Simulation summary

With r2SCAN+U+rVV10, we obtain for monoclinic TiK₃Br₆ (P2₁/c) an on-site magnetic moment m_Ti of 0.89 Bohr magnetons. With DFT (r2SCAN), we obtain for tetragonal Al₄CuPd₃Y₂ (P-4m2) a resistivity–mean free path product along the worst axis of 16.2 ×10⁻¹⁶ Ω m². Calculations on rhombohedral Ti₂Te₃ (R-3) with r2SCAN+rVV10 yield a net spin moment of 0.17 μB per atom. Calculations on tetragonal Sn₂Pd₈As (P4/mmm) with DFT (r2SCAN) yield an electronic density of states at the Fermi level N(EF) of 0.41 per eV per atom. Calculations on alpha1-Cr₂P₂O₇ with r2SCAN+U yield a per-atom electron population of the occupied Cr(3d) states of 4.4, a Cr 3d-band center vs. VBM (occupied states) of -1.75 eV, a per-atom electron population of the occupied P(3p) states of 1.0, a P 3p-band center vs. VBM (occupied states) of -7.82 eV, a per-atom electron population of the occupied O(2p) states of 4.9 and an O 2p-band center vs. VBM (occupied states) of -5.71 eV. Calculations on orthorhombic Au₂La₄O₉ (Pbcn) with DFT (r2SCAN) yield an elastic constant C11 of 200 GPa, an elastic constant C12 of 74.2 GPa, an elastic constant C13 of 80.1 GPa, an elastic constant C22 of 162 GPa, an elastic constant C23 of 84.9 GPa and an elastic constant C33 of 196 GPa. Calculations on Na3AlBi2 (Ibam) with r2SCAN shifted to the HSE06 gap + SOC yield a refractive index na at 589 nm of 3.16, a refractive index nb at 589 nm of 3.83 and a refractive index for 589 nm light polarised parallel to the c-axis of 3.87. Calculations on tetragonal Al₂Cu₂PtIrZr₂ (P-4m2) with DFT (r2SCAN) yield a volume per atom of 15.7 Å3/atom. With r2SCAN+rVV10, we obtain for C8H13NO3 (P-1) a ⟨V_Bader⟩(C) of 7.7 Å^3, a ⟨V_Bader⟩(H) of 5.9 Å^3, a ⟨V_Bader⟩(O) of 15.5 Å^3 and a ⟨V_Bader⟩(N) of 14.7 Å^3. Calculations on monoclinic AsSeBr (P2₁/m) with r2SCAN+rVV10 shifted to the HSE06 gap yield a long-wavelength refractive index of 3.20, a clamped-ion dielectric permittivity ε(∞) of 10.2, a 589 nm refractive index of 3.89, a zero-frequency electronic birefringence Δn(0) of 0.485, a birefringence Δn at 589 nm of 0.967 and an optical absorption edge at 1 μm⁻¹ (direct transitions only) of 1.72 eV. With r2SCAN+rVV10, we obtain for rhombohedral FeCe₃Tl₃Se₈ (R-3m) a nearest-neighbour Fe–Se distance of 2.67 angstrom, a nearest-neighbour Ce–Se distance of 2.91 angstrom and a nearest-neighbour Tl–Se distance of 3.25 angstrom. With DFT (r2SCAN), we obtain for orthorhombic Cu₄Y₂LaGe₄ (Immm) a La 5d PDOS at EF (states/eV/La atom) of 0.38, a La 4f PDOS at EF (states/eV/La atom) of 0.036, an Y 4d PDOS at EF (states/eV/Y atom) of 0.31, a Cu 3d PDOS at EF (states/eV/Cu atom) of 0.092, a Ge 4s PDOS at EF (states/eV/Ge atom) of 0.011 and a Ge 4p PDOS at EF (states/eV/Ge atom) of 0.19. Calculations on monoclinic AgPdLa₂ (P2₁/m) with DFT (r2SCAN) yield a shear modulus μ of 11.8 GPa, a Young's modulus E of 33.1 GPa, a Poisson's ratio (μ) of 0.41, a crystal density of 7.52 g/cm^3, an incompressibility K of 58.7 GPa and an elastic anisotropy (universal index) of 0.41. Calculations on Rb2KWCl8 (P-1) with r2SCAN+U+rVV10 yield a per-atom electron population of the occupied Rb(4p) states of 6.0, a Rb 4p-band center vs. VBM (occupied states) of -8.94 eV, a per-atom electron population of the occupied K(3p) states of 6.0, a K 3p-band center vs. VBM (occupied states) of -11.95 eV, a per-atom electron population of the occupied W(5d) states of 4.1 and a per-atom electron population of the occupied Cl(3p) states of 5.5. Calculations on SrPd2Zn3 (P6/mmm) with DFT (r2SCAN) yield a CIELAB lightness L* of 87, a redness (a*) of -6, a b* (CIELAB color) of 23 and a metric chroma C*ab of 24. Calculations on tetragonal ZrLa₂N₂Te₂ (I4/mmm) with DFT (r2SCAN) yield a convex hull distance ΔE_hull of 75 meV/atom, an E_coh of 5.75 eV atom⁻¹, a crystal density of 6.73 g/cm^3 and an E_form (SOC) of -1.792 eV atom⁻¹. Calculations on tetragonal LuSb₂O₄I (P4/mmm) with DFT (r2SCAN) yield a volume per atom of 17.1 Å3/atom. With r2SCAN+rVV10 shifted to the HSE06 gap, we obtain for Ag(O2)F2 (C2/m) a calculated E_onset − Eg of 0.23 eV, an optical absorption edge at 10 μm⁻¹ (direct transitions only) of 2.97 eV, an optical absorption coefficient for vertical transitions at a wavelength of 589 nm of 0.00 per μm and an ideal solar conversion efficiency of a 0.5 micron thick PV cell without phonon-assisted absorption of 11.0 %. With DFT (r2SCAN), we obtain for rhombohedral Nb₂O₃ (R-3) a per-atom electron population of the occupied Nb(4d) states of 3.2, a Nb 4d-band center vs. VBM (occupied states) of -4.48 eV, a per-atom electron population of the occupied O(2p) states of 4.9 and an O 2p-band center vs. VBM (occupied states) of -6.43 eV. Calculations on Cu2CdSnTe2Se2 (Fmm2) with hybrid DFT (HSE06) yield a calculated band-gap energy of 0.49 eV. Calculations on tetragonal AuCs₂Cl₅ (I4mm) with r2SCAN+rVV10 yield a per-atom electron population of the occupied Cs(5p) states of 6.0, a Cs 5p-band center vs. VBM (occupied states) of -6.92 eV, a per-atom electron population of the occupied Au(5d) states of 9.0, an Au 5d-band center vs. VBM (occupied states) of -4.32 eV, a per-atom electron population of the occupied Cl(3p) states of 5.5 and a Cl 3p-band center vs. VBM (occupied states) of -2.22 eV. With DFT (r2SCAN), we obtain for monoclinic Rh₄SbAs₃ (Pm) a real relative permittivity (n² − k²) at 633 nm of 8.5 and an imaginary dielectric function ε2(633 nm) of 22. Calculations on tetragonal Cu₃SmBa₂O₆ (P4/mmm) with DFT (r2SCAN) yield an incompressibility K of 95.9 GPa. Calculations on Sr2Hg(BO3)2 (C2/m) with DFT (r2SCAN) yield an energy separation between the two highest valence bands of 0.51 eV. With r2SCAN+U, we obtain for Bi2NiAlO6 (R3) a volume per atom of 11.8 Å3/atom. With DFT (r2SCAN), we obtain for tetragonal Sn₄GaAg₃Ca₂ (P-4m2) a magnitude of the Ga quadrupole coupling constant of 13.6 MHz and a highest Ga NQR frequency of 6.82 MHz. Calculations on hexagonal SnNbHfC (P6₃mc) with DFT (r2SCAN) yield a volume per atom of 16.5 Å3/atom. Calculations on tetragonal InZnY₂ (P4/mmm) with DFT (r2SCAN) yield a bulk elastic modulus of 64 GPa. Calculations on RbBa(BF4)F2 (P1) with r2SCAN shifted to the HSE06 gap yield an optical absorption edge at 1 μm⁻¹ (direct transitions only) of 8.69 eV, a calculated E_onset − Eg of 0.18 eV, an optical absorption edge at 10 μm⁻¹ (direct transitions only) of 9.86 eV, an optical absorption coefficient for vertical transitions at a wavelength of 589 nm of 0.00 per μm and an ideal solar conversion efficiency of a 0.5 micron thick PV cell without phonon-assisted absorption of 0.0 %. With DFT (r2SCAN), we obtain for monoclinic Ru₂GaSr₆O₁₂ (C2/m) an electronic density of states at the Fermi level N(EF) of 0.25 per eV per atom. With DFT (r2SCAN), we obtain for CaRhPdAs2 (I-4m2) an avg. Bader charge (Ca) of 1.44 e, an avg. Bader charge (Rh) of -0.41 e, an avg. Bader charge (Pd) of -0.34 e and an avg. Bader charge (As) of -0.35 e. Calculations on FeNi9Zn2 (P4/mmm) with DFT (r2SCAN) yield a nearest-neighbour Fe–Ni distance of 2.47 angstrom, a shortest Ni–Ni distance of 2.47 angstrom and a nearest-neighbour Ni–Zn distance of 2.49 angstrom.